At the r2SCAN meta-GGA level, Zr2AgIn5 (Pbam, no. 55) shows an Im ε_inter at ħω = 3 eV of 14 and an Im ε_inter at ħω = 5 eV of 12.
At the r2SCAN meta-GGA level, Cs3Sr(BO3)2 (P-3m1) shows an Im ε_inter at ħω = 3 eV of 0.00 and an Im ε_inter at ħω = 5 eV of 0.08.